Simulation summary

With r²SCAN+rVV10, we obtain for t-ZrO2:Ga (P42/nmc) with 12.5% Ga on the cation sublattice and 3.12% charge-compensating V_O on the O sublattice (clamped to the polar phase's (111) plane at -2% biaxial strain, in its own lowest orientation, one quasi-random Zr28Ga4O62 cell) (remark: the tetragonal cell is distorted, and is tetragonal only on average) an average transverse effective charge Z*_T of Ga of 3.27 e, an average transverse effective charge Z*_T of Zr of 5.33 e and an average transverse effective charge Z*_T of O of -2.62 e. Calculations on monoclinic (P21/c) ZrO2 with Ga on 3.12% of the cation sites, Sc on 3.12% of the cation sites and compensating vacancies on 1.56% of the O sites (stress-free, one quasi-random Zr30GaScO63 cell) with r²SCAN+rVV10 yield an average transverse effective charge Z*_T of Ga of 3.50 e, an average transverse effective charge Z*_T of Zr of 5.27 e, an average transverse effective charge Z*_T of Sc of 3.99 e and an average transverse effective charge Z*_T of O of -2.63 e. Calculations on Gd-doped wurtzite Ga0.75Sc0.25N with Gd on 12.5% of cation sites (stress-free, one quasi-random Ga30Sc12Gd6N48 cell) with r²SCAN+rVV10 yield an average Born dynamical charge of Ga transverse to the c axis of 2.73 e, an average Born effective charge of Ga, ∥ c of 2.82 e, an average Born dynamical charge of Gd transverse to the c axis of 3.15 e, an average Born effective charge of Gd, ∥ c of 3.55 e, an average Born dynamical charge of Sc transverse to the c axis of 3.06 e and an average Born effective charge of Sc, ∥ c of 3.38 e. With r²SCAN+rVV10, we obtain for monoclinic (P21/c) Hf0.5Zr0.5O2 with Ga on 6.25% of the cation sites and compensating vacancies on 1.56% of the O sites (clamped to the polar phase's (001) plane at +2% biaxial strain, in its own lowest orientation, one quasi-random Hf15Zr15Ga2O63 cell) an average transverse effective charge Z*_T of Ga of 3.48 e, an average transverse effective charge Z*_T of Hf of 5.13 e, an average transverse effective charge Z*_T of Zr of 5.22 e and an average transverse effective charge Z*_T of O of -2.58 e. Calculations on zinc- and niobium-codoped wurtzite GaN, with 33.3% and 16.7% of cation sites occupied, respectively (stress-free, one quasi-random Ga24Zn16Nb8N48 cell) with r²SCAN+rVV10 yield an average Born dynamical charge of Ga transverse to the c axis of 2.81 e, an average Born effective charge of Ga, ∥ c of 2.89 e, an average Born dynamical charge of Nb transverse to the c axis of 4.13 e, an average Born effective charge of Nb, ∥ c of 4.74 e, an average Born dynamical charge of Zn transverse to the c axis of 1.94 e and an average Born effective charge of Zn, ∥ c of 2.12 e. Calculations on wurtzite GaN with La on 16.7% of the cation sites ((0001) film at +3% biaxial strain, one quasi-random Ga40La8N48 cell) with r²SCAN+rVV10 yield an average Born dynamical charge of Ga transverse to the c axis of 2.74 e, an average Born effective charge of Ga, ∥ c of 2.78 e, an average Born dynamical charge of La transverse to the c axis of 3.79 e, an average Born effective charge of La, ∥ c of 4.10 e, an average Born dynamical charge of N transverse to the c axis of -2.91 e and an average Born effective charge of N, ∥ c of -3.00 e. With r²SCAN+rVV10, we obtain for magnesium- and germanium-codoped wurtzite GaN, with 12.5% and 12.5% of cation sites occupied, respectively (stress-free, one quasi-random Ga36Mg6Ge6N48 cell) an average Born dynamical charge of Ga transverse to the c axis of 2.64 e, an average Born effective charge of Ga, ∥ c of 2.77 e, an average Born dynamical charge of Ge transverse to the c axis of 3.10 e, an average Born effective charge of Ge, ∥ c of 3.19 e, an average Born dynamical charge of Mg transverse to the c axis of 1.85 e and an average Born effective charge of Mg, ∥ c of 2.00 e. Calculations on magnesium- and zirconium-codoped wurtzite GaN, with 12.5% and 12.5% of cation sites occupied, respectively (stress-free, one quasi-random Ga36Mg6Zr6N48 cell) with r²SCAN+rVV10 yield an average Born dynamical charge of Ga transverse to the c axis of 2.68 e, an average Born effective charge of Ga, ∥ c of 2.81 e, an average Born dynamical charge of Zr transverse to the c axis of 3.79 e, an average Born effective charge of Zr, ∥ c of 4.26 e, an average Born dynamical charge of Mg transverse to the c axis of 1.87 e and an average Born effective charge of Mg, ∥ c of 2.05 e. With r²SCAN+rVV10, we obtain for magnesium- and silicon-codoped wurtzite GaN, with 16.7% and 16.7% of cation sites occupied, respectively (stress-free, one quasi-random Ga32Mg8Si8N48 cell) an average Born dynamical charge of Ga transverse to the c axis of 2.63 e, an average Born effective charge of Ga, ∥ c of 2.76 e, an average Born dynamical charge of Mg transverse to the c axis of 1.87 e, an average Born effective charge of Mg, ∥ c of 2.00 e, an average Born dynamical charge of Si transverse to the c axis of 3.15 e and an average Born effective charge of Si, ∥ c of 3.23 e.